{"compound": "ordered Hf0.5Zr0.5B2", "space_group": "Pmmm", "method": "PET-OMAD-S (machine-learned potential)", "remark": "without LO-TO splitting", "highest zone-center phonon [cm⁻¹]": 757}